Simulation summary

DFT (r2SCAN) predicts that the (11-20) Al4AsSb3 surface in P3m1 (t_film = 4.3 Å) has a calculated band gap of 1.89 eV. DFT-PBEsol gives the (10-10) surface of Hf2Pd3In intermetallic in P-3m1 (t_film = 12.0 Å) a calculated band gap of 0.00 eV. TM gives a neutral Sr-site vacancy in strontium iron aluminum oxide (Sr2FeAlO6) in P4/mmm (supercell of 40 atoms) an electronic DOS in a window of about ±0.4 eV centered on the Fermi energy of 0.393 states/eV per atom, a spin polarization near the Fermi level of -32.13 % and a maximum spin magnetic moment on a single atom of 2.393 μB. DFT (r2SCAN) gives platinum silver bismuth oxide (PtAgBi2O6) in R3 (remark: doubtful: the average over energy may be far from the value at the Fermi level itself, and can even change the other way) an electronic DOS in a window of about ±0.4 eV centered on the Fermi energy of 0.292 states/eV per atom. BEEF-vdW gives a neutral O vacancy (site 1 of 3) in RhPO5 in C2/c (28-atom cell, from the pure elements) (remark: doubtful: it includes the strain energy of another functional's geometry) an energy of formation of 0.48 eV. hybrid DFT (HSE06) predicts that a Ga-on-Ge substitution in beta-SrGeP2O8 (substituted fraction x = 1/4) has a calculated maximum gap around the Fermi energy of 6.338 eV and a calculated HOMO-LUMO gap of 0.000 eV. DFT (LDA) gives Hg substituting for Na in Na2AgP in Cmcm (1 in 16) (remark: doubtful: it includes the strain energy of another functional's geometry) a substitutional energy of 1.21 eV. DFT (r2SCAN) predicts that a P-on-Se substitution (next to 2 Hf and 1 V) in hafnium zirconium vanadium selenide (Hf2ZrV2Se10) in C2/m (with 10% phosphorus) has an electronic DOS in a window of about ±0.4 eV centered on the Fermi energy of 0.361 states/eV per atom, a spin polarization near the Fermi level of 52.19 %, a total magnetic moment per cell of 1.483 μB and a maximum spin magnetic moment on a single atom of 1.501 μB. AM05 predicts that Y substituting for Sc (9-fold site) in Sc4N2Te3 in Pnma (1 in 16) (remark: doubtful: it includes the strain energy of another functional's geometry) has a substitutional energy of -0.12 eV. HSEsol gives a Mo-on-W substitution (next to 2 Se and 4 Te) in a sheet of W2SeTe3 (substituted fraction x = 1/12) a calculated maximum gap around the Fermi energy of 1.586 eV and a calculated HOMO-LUMO gap of 1.586 eV. DFT-PBEsol gives the (1 0 1) surface of Ti3Mo2Al intermetallic in P4/mmm (t_film = 12.1 Å) a specific surface energy of 2.57 J m-2. r2SCAN+rVV10 gives the (110) surface of Rb3CrH6 in Fm-3m (9.3 Å film) an EA of 1.61 eV. r2SCAN-L predicts that a Zn-on-Al substitution (site 1 of 5) in In2Al5As6Sb in Cm (substituted fraction x = 1/10) (remark: doubtful: it includes the strain energy of another functional's geometry) has a substitutional energy of 1.14 eV. AM05 predicts that Rb2N3I in P4/mbm has a calculated maximum gap around the Fermi energy of 4.082 eV and a calculated HOMO-LUMO gap of 4.082 eV. HSE06+D3 gives GaSBr in Pmn2_1 a mean atomic volume of 26.6 Å3/atom. DFT-PBEsol predicts that the (0 1 0) surface of palladium telluride (Pd4Te) in Fdd2 (t_film = 6.6 Å) has a ⟨dNN⟩ of 2.669 Å, a film thickness t from the outermost nuclear positions of 5.566 Å and a shortest interatomic contact of 2.650 Å. hybrid DFT (HSE06) gives titanium platinum germanide (Ti6PtGe2) in P-62m an electronic DOS in a window of about ±0.4 eV centered on the Fermi energy of 0.668 states/eV per atom. DFT-PBEsol gives the (10-10) surface of Sc3RhCu2 intermetallic in P-3m1 (t_film = 3.9 Å) a specific surface energy of 1.63 J m-2. DFT (r2SCAN) gives the (1 0 0) surface of tantalum titanium carbide (Ta3TiC4) in I4/mmm (t_film = 11.0 Å) an electron work function of 3.54 eV. PET-OMat-S (machine-learned potential) gives Zn substituting for Ni in TiCoNi2 in P4/mmm (1 in 16) a substitutional energy of 0.21 eV. N12 predicts that a sheet of Zr2SSeTe2 in Pm (1 layer) (remark: doubtful: it includes the strain energy of another functional's geometry) has a formation energy from the elements of -1.11 eV per atom. PET-OMAD-S (machine-learned potential) predicts that titanium tantalum carbide (TiTa2C2) in C2/c has a bulk modulus of 222 GPa. PBEsol+DMFT predicts that a Pb-on-Ag substitution in AgNi2AsO6 in R3 (substituted fraction x = 1/4) has a largest persistent d-electron local moment in the paramagnet of 1.865 μB and a largest instantaneous d-electron local moment of 1.905 μB. AM05 gives manganese selenide (MnSe) in I-4m2 a maximum spin magnetic moment on a single atom of 4.115 μB. DFT (LDA) predicts that UPS in P4/nmm has an electronic DOS in a window of about ±0.4 eV centered on the Fermi energy of 1.686 states/eV per atom, a spin polarization near the Fermi level of 46.45 % and a maximum spin magnetic moment on a single atom of 1.449 μB. Measurements on it find an ordered moment of 1.6 μB (ZrSiS type, for U). hybrid DFT (HSE06) gives a neutral Zn-on-Cd antisite defect in cadmium mercury zinc sulfide (CdHgZn2S4) in Pm (supercell of 32 atoms) a calculated maximum gap around the Fermi energy of 1.863 eV and a calculated HOMO-LUMO gap of 1.863 eV. hybrid DFT (HSE06) predicts that the (1 0 0) surface of strontium magnesium silicide (SrMgSi) in Pnma (t_film = 15.5 Å) has a calculated min. direct gap of 0.294 eV. SOGGA gives the (0 0 1) surface of lead tin sulfide (Pb5Sn2S7) in P-1 (t_film = 9.2 Å) a VBM depth below vacuum of 4.55 eV. DFT (r2SCAN) predicts that a neutral Ag-site vacancy (site 2 of 3) in barium silver tin germanide (Ba2Ag4SnGe3) in P-4m2 (supercell of 40 atoms) has an average displacement of first-nearest-neighbor atoms away from the defect site of 0.079 Å and a largest displacement of a host atom of 0.101 Å. DFT (r2SCAN) predicts that a neutral Ar interstitial in Zr3S in P1 (32-atom cell, S-rich) has an energy of formation of 6.63 eV. WC gives Ru3Al2Si in P2/m an electronic DOS in a window of about ±0.4 eV centered on the Fermi energy of 0.559 states/eV per atom. DFT-PBEsol predicts that a neutral Co-on-Cu antisite defect (next to 3 Al, 2 Co, 2 Cu and 2 Ti) in Ti2CoCu3Al2 intermetallic in Pm (supercell of 32 atoms) has an electronic DOS in a window of about ±0.4 eV centered on the Fermi energy of 0.719 states/eV per atom.